* PtIrSi in Pm: RPBE atomic volume 14.9 Å³/atom